First-principles data

Compound & Space group & System & Functional & Remark & Hafnium-177 hyperfine interaction tensor eigenvalue closest to zero [MHz] & Intermediate-magnitude principal value of the ¹⁷⁷Hf hyperfine tensor [MHz] & ¹⁷⁷Hf A-tensor eigenvalue of largest magnitude [MHz] \\
\hline
baddeleyite-type HfO2 & - & Ca–Cu complex (Ca(Hf)–Cu(i)), charge +2, spin 1/2, about C1 symmetry, nucleus: Hf with 7 O at 2.04 to 2.23 Å, 2.1 Å from the atom with the most spin & hybrid DFT (HSE06) & the isotropic part lacks core polarization & -13.5 & -14.0 & -15.6 \\
HfO4Zr & Pc & F–F complex (FO–FO), polar orthorhombic phase, Hf and Zr in alternate (001) planes, charge -1, spin 1/2, on the O site with 1 Hf and 2 Zr at a mean 2.11 Å and the O site with 1 Hf and 2 Zr at a mean 2.11 Å, about C1 symmetry, nucleus: Hf with 7 O at 2.04 to 2.23 Å, 3.5 Å from the atom with the most spin & hybrid DFT (HSE06) & hardly checked against measurements for such a metal; this charge is never the stable one; the isotropic part lacks core polarization & -5.65 & -12.1 & -13.2 \\